Calculations on the (201) surface of Mg2Pd2In (space group P4/mbm) with RPBE (remark: on (201), nearest to Pd) yield a RPBE dissociative adsorption energy of CH4 (adjacent fragments) of 1.25 eV. Calculations on a (100) slab of C2CoHo (space group Amm2, #38) with RPBE (remark: on (100), nearest to Co and Ho) yield a RPBE dissociative adsorption energy of CH4 (adjacent fragments) of -0.12 eV. Calculations on a (111) slab of InPdSn (space group F-43m, #216) with RPBE (remark: on the In side of (111), C next to In, H to Pd) yield a RPBE dissociative adsorption energy of CH4 (adjacent fragments) of 1.30 eV. With RPBE, we obtain for a (0001) slab of Ag3In13Ni6Zn2 (space group P3m1, #156) (remark: on the first side of (0001), C next to In, H to Ag) a RPBE dissociative adsorption energy of CH4 (adjacent fragments) of 1.17 eV. With RPBE, we obtain for a (0001) slab of Mo3Nb2Ni7P11S2 (space group P3m1, #156) (remark: on the first side of (0001), next to S) a RPBE dissociative adsorption energy of CH4 (adjacent fragments) of 1.92 eV. Calculations on a (010) slab of N11O7ScTi4Zn12Zr (space group Pc, #7) with RPBE (remark: on (010), C next to Zr, H to O) yield a RPBE dissociative adsorption energy of CH4 (adjacent fragments) of 0.10 eV. With RPBE, we obtain for the (0001) surface of Y5Ru3 (space group P63/mcm) (remark: on (0001), next to Ru and Y) a RPBE dissociative adsorption energy of CH4 (adjacent fragments) of -0.27 eV.